DFT results

- third transition state in the aqueous cleavage of the Si-O bond of Si((CH2)3NH2)(OH)2-OSiH3 (a cluster model of a low-k film or a silane's monolayer) by acid hydrolysis with H3O⁺, 3 further explicit waters, etchant at 1 mol/L, associative path; at this point: Si-O breaks and H transfer: ωB97M-V/SMD//B3LYP-D4 Wiberg bond index (WBI) for the Si-O bond to the departing group 0.41, q_IAO(central Si) 1.75 e, IAO-derived partial atomic charge on the O being displaced -0.93 e
- clean (11-20)-oriented AlN surface, neutral Be atom on Al's site, 1.07 nm² cell: r²SCAN+rVV10 (remark: includes a rearrangement of the surface; its k-points omit Γ, so the gap may be too wide) lowest unoccupied level of the slab (with Be in the fifth atomic layer, relative to vacuum) -5.24 eV
- 2H-aluminum nitride, osmium on the aluminum site (Os_Al), net spin 2 μB at charge -1 and 3 μB at charge -2: HISS (remark: from an extrapolated curve; such barriers missed their lab check, and real ones can be far lower) Marcus barrier for electron capture in charge state -1 0.01 eV
- non-crystalline SiO2 with free OH at an areal density of 1.4 nm⁻², etch step (*O)3Si(OH) + HF(g) + H2O(g) → (*O)2SiF(OH) + *OH + H2O(g) (HF breaking the Si-O back bond, with H2O as the proton's relay), at the Si that starts bonded to O at 1.62, O at 1.63, O at 1.65 and O at 1.66 Å, whose 1.66 Å bond breaks, 1.45 nm² cell: rev-vdW-DF2//r²SCAN+rVV10 (remark: not checked against measurements; one patch of a glass that a learned potential made; one site of one small amorphous model; the surface is metastable, as it has a lower form) coadsorption energy E_coads of both reactant molecules (negative = bound) -1.24 eV
- ferroelectric orthorhombic hafnium oxide, nitrogen-nitrogen pair (N_O–N_O), charge -1, spin 1/2, on the O site with 3 Hf at a mean 2.10 Å and the O site with 4 Hf at a mean 2.18 Å, about C1 symmetry, nucleus: Hf with 2 N at 2.10 to 2.15 Å and 5 O at 2.12 to 2.21 Å, 2.1 Å from the atom with the most spin: PBEsol on HSE06 geometries (remark: this charge is never the stable one; the electron may be partly the host's own) atomic spin population (Voronoi partitioning) -0.009 electrons
- MnCl2(10-14), reaction Mn(OCH3)* + Cl* + CH3OH(g) → Mn(OCH3)2* + HCl(g) at a top Mn atom (originally bonded to 5 Cl), 1.58 nm² cell: ωB97M-V//r²SCAN+rVV10 (remark: not checked against measurements) reaction energy of the ligand uptake step 0.52 eV
- otherwise clean c(4×4)α-reconstructed GaAs(001), reaction CH3* + H* → CH4(g) (recombinative desorption) at the two atoms of one dimer (Ga-CH3 and As-H), the dimer is the middle one of its block, 1.28 nm² cell: r²SCAN+rVV10 (remark: this method missed its lab check on barriers; the surface rearranged as it relaxed) activation energy 1.49 eV, ΔE‡_rev (adsorbed products) 1.88 eV
- cuprous oxide (Cu2O) (Pn-3m, cubic), iridium on the copper site (Ir_Cu): r2SCAN (remark: the spin is unsure) unpaired electron count at charge +2 2, unpaired electron count at charge 0 2, unpaired electron count at charge -1 1, m_loc(Ir), q = +2, PAW-sphere projection 0.93 μ_B, m_loc(Ir), q = 0, PAW-sphere projection 0.91 μ_B, m_loc(Ir), q = -1, PAW-sphere projection 0.32 μ_B